formula; space group; system; theory; result
WMoPt4; -; (110) film, about 8 Å thick, with V for the outermost Mo; DFT-r2SCAN; mean density of states in a window of roughly ±0.2 eV centred on E_F 0.897 states/eV per atom
In3GaAs4; P-4m2; neutral As interstitial, 32-atom cell; r²SCAN0; "calculated energy gap between occupied and unoccupied states 0.000 eV; highest spin moment of any atom 0.212 μ_B"